First-principles data

With PBEsol on HSE06 geometries, we obtain for Cd on Ga's site next to interstitial H in zinc-blende GaP (F-43m) (charge -1, spin 1/2, about C3v symmetry, nucleus: Cd with 4 P at 2.50 to 2.68 Å, part of the defect, 4.18 Å from the atom with the most spin) (remark: this charge is never the stable one; the isotropic part lacks core polarization) a ¹¹¹Cd isotropic hyperfine coupling constant of -1078 MHz and an anisotropic ¹¹¹Cd hyperfine coupling constant b (A∥ = a + 2b) of -48.6 MHz.

With optB88-vdW//rev-vdW-DF2, we obtain for the reaction cyclo[C(CH2CH3)CH2CH2CH2CH2]* → cyclo[C(CH2CH3)CH2CH2CH2CH]* + H* on Al-terminated Ni2Al3(10-11) (remark: not checked against measurements) a reaction energy with each species adsorbed separately of -0.42 eV.

Calculations on an In atom (bonded to 6 O and 1 H; to 6 O without the defect; 2.43 Å from the defect) at interstitial H (charge -1; as H on metal; nearest metals In at 1.9 Å, In at 1.9 Å, In at 2.4 Å, In at 3.1 Å and In at 3.2 Å) in amorphous indium-gallium oxide (3:1 In:Ga) with LAK on r²SCAN geometries (remark: such values missed their lab check, which had only other elements; a learned potential made the glass; usually not the lowest form at this charge; the sign means little, as η is near 1) yield a ¹¹⁵In nuclear quadrupole coupling constant (C_Q) of -223 MHz.

Calculations on an F atom (in F5Mo; bonded to Mo, and to W of the surface; one of 2 alike) of reacted MoF6 (split into F5Mo (on O and W) and F (on W)) on W(110) surface with a 1/2 ML (2×1) oxygen overlayer in threefold sites (adsorption density 0.88 nm⁻²) with r²SCAN ΔSCF on r²SCAN+rVV10 geometries (remark: its lab check passed, but had no case like this; other products may be lower) yield a F 1s binding energy (referenced to the Fermi level, calibrated to one measured line) of 684.51 eV.